Mo interstitial in a-Al3O3N, charge state 0, averaged over cells | DFT (r2SCAN) (remark: a learned potential made the glass) | Bader charge of molybdenum (Mo) at the beginning of the diffusion hop: 0.15 e | total spin magnetic moment at the initial NEB endpoint: 3 μB | nearest-neighbour distance of Mo in the initial state of migration: 2.17 angstrom | elastic strain energy of the glass network at the start of migration: 4.62 eV
Mo(110)/monoclinic HfO2(010)/Mo(110) with an excess of 5.6 O atoms nm⁻², Mo atom (bonded to 2 O at 2.06 to 2.09 Å and 9 Mo at 2.64 to 3.48 Å; bonded to the added O; in the electrode's outer plane) at interstitial O (1.5 Å outside the electrode's outer plane) in a stack | DFT (r2SCAN) (remark: one small model of the interface) | Bader partial charge q of molybdenum (ground state): 0.56 e
Mo(110)-(2×1)-O (θ = 1/2, 3-fold hollow sites), surface Mo atom (bonded to O and 10 Mo, and to Co of the adsorbate; 1.1 Å below the adsorbate-free surface's top heavy atom) beside reacted dicobalt hexacarbonyl tert-butylacetylene (rearranged), adsorbate coverage of 0.55 per nm² | r2SCAN on r2SCAN+rVV10 geometries (remark: other products may be lower) | ground-state partial charge on Mo from Bader analysis: 0.41 e | Bader charge of Mo with the core hole (hole charge included): -0.04 e
molybdenite (molybdenum disulfide) [#194], Se_S-O_S pair, 2H polytype, experimental lattice constants, charge state 0 | DFT (r2SCAN) | atoms-in-molecules (AIM) charge of one molybdenum atom 3.5 Å from the defect's center: 1.39 e | atoms-in-molecules (AIM) charge of one molybdenum atom 3.6 Å from the defect's center: 1.22 e | average partial charge from Bader analysis of 2 sulfur atoms 4.1 Å away from the defect center: -0.63 e | average partial charge from Bader analysis of 2 sulfur atoms 4.2 Å away from the defect center: -0.64 e | atoms-in-molecules (AIM) charge of one sulfur atom 4.7 Å from the defect's center: -0.63 e
cubic indium oxide, Mo_In-Al_In pair, charge +3, on the In site with 6 O at 2.18 Å and the In site with 6 O at 2.13 to 2.23 Å, atom: Mo with 6 O at 1.82 to 2.18 Å, part of the defect | DFT (r2SCAN) | ground-state q_Bader(Mo): 2.78 e
TiSi2(001) (Strukturbericht C54, clean surface), Mo atom (in Cl3Mo; bonded to 3 Cl, and to 2 Si and 2 Ti of the surface) of reacted MoCl5 (split into Cl3Mo (on Si and Ti) and 2 × Cl (on Ti)), adsorbate coverage of 0.64 per nm² | r2SCAN on r2SCAN+rVV10 geometries (remark: the thin slab distorts; the surface is metastable, as it has a lower form; may be in another magnetic state; other products may be lower) | ground-state partial charge on Mo from Bader analysis: 0.83 e | Bader charge of Mo with the core hole (hole charge included): 0.45 e | Mo local magnetic moment (spin part, ground state): 0.59 μB | spin moment on the molybdenum atom in the core-hole final state: 1.28 μB | adsorbate's uptake of Bader electrons in response to core ionisation (overstates the charge transfer): 1.26
an extra Mo atom in amorphous WO3, charge +6, mean over cells' lowest sites | DFT (r2SCAN) (remark: a learned potential made the glass) | Bader partial charge of molybdenum: 2.80 e | net magnetic moment (spin): 0.0 μB
Ta5N6 [P63/mcm], Mo migration by the interstitial mechanism | DFT (r2SCAN) | Bader charge on Mo in the most stable configuration: 1.18 e | magnetic moment of Mo in the lowest-energy state: 0 μB | relaxation volume Ω_rel of the lowest-energy state: 7.7 Å^3 | nearest molybdenum-nitrogen separation in the lowest-energy state: 2.13 angstrom | nearest molybdenum-tantalum separation in the lowest-energy state: 2.69 angstrom
amorphous SiO2 surface at a coverage of 4.1 F atoms per nm², Mo atom (bonded to 4 N) of intact adsorbed Mo(NtBu)2(NMe2)2, adsorbate coverage of 0.69 per nm² | r2SCAN on r2SCAN+rVV10 geometries (remark: one small patch, and a learned potential made the glass; the surface is metastable, as it has a lower form) | ground-state partial charge on Mo from Bader analysis: 2.21 e | Bader charge of Mo with the core hole (hole charge included): 1.87 e | adsorbate's uptake of Bader electrons in response to core ionisation (overstates the charge transfer): 0.07